DFT results

We ran r2SCAN+rVV10 on AsS₂ [#4] and found that its C11 is 36.0 GPa, its C12 is 2.8 GPa, its C13 is 13.0 GPa, its C22 is 43.7 GPa, its C23 is 6.1 GPa and its C33 is 36.3 GPa.
We ran r2SCAN+rVV10 on C₂H₂N₁₀Rb₂ [#14] and found that its C46 is -0.9 GPa.
When Ni₂SnTe₂ [#194] is calculated with r2SCAN+rVV10, the C11 is 135 GPa, the C12 is 72.1 GPa, the C13 is 31.7 GPa, the C33 is 56.0 GPa and the C44 is 22.0 GPa.
When Ti4SnON2 [P-6m2] is calculated with r2SCAN, the C11 is 334 GPa, the C12 is 123 GPa, the C13 is 116 GPa, the C33 is 343 GPa and the C44 is 98.6 GPa.
When Cu₂MnSe₄ [#74] is calculated with r2SCAN, the C11 is 109 GPa, the C12 is 51.4 GPa, the C13 is 60.6 GPa, the C22 is 107 GPa, the C23 is 56.4 GPa and the C33 is 68.3 GPa.
We ran r2SCAN+U on Ca₂MnGaO₅ [#62] and found that its C11 is 214 GPa, its C12 is 107 GPa, its C13 is 79.4 GPa, its C22 is 176 GPa, its C23 is 130 GPa and its C33 is 210 GPa.
We ran r2SCAN+rVV10 on C₁₁H₁₁NO₅Zn [#2] and found that its C24 is 2.6 GPa, its C25 is -0.7 GPa, its C26 is 24.0 GPa, its C34 is -2.3 GPa, its C35 is 9.4 GPa and its C36 is -2.5 GPa.
We ran r2SCAN on Mg₂InGa₈ [#123] and found that its C11 is 91.4 GPa, its C12 is 28.9 GPa, its C13 is 42.6 GPa, its C33 is 78.5 GPa, its C44 is 7.3 GPa and its C66 is 16.3 GPa.
When Ba₂Cu₂US₅ [#12] is calculated with r2SCAN, the C11 is 81.7 GPa, the C12 is 40.1 GPa, the C13 is 42.7 GPa, the C22 is 115 GPa, the C23 is 25.1 GPa and the C33 is 91.3 GPa.
We ran r2SCAN on MoB₂O₆ [#5] and found that its C46 is -17.1 GPa.
When MoPtSi [#62] is calculated with r2SCAN, the C44 is 98.0 GPa, the C55 is 88.4 GPa and the C66 is 136 GPa.
We ran r2SCAN+rVV10 on C₄H₉CdCl₃N₂O [#14] and found that its C44 is 5.6 GPa, its C55 is 4.0 GPa, its C66 is 10.3 GPa, its C15 is -1.0 GPa, its C25 is 0.4 GPa and its C35 is -1.2 GPa.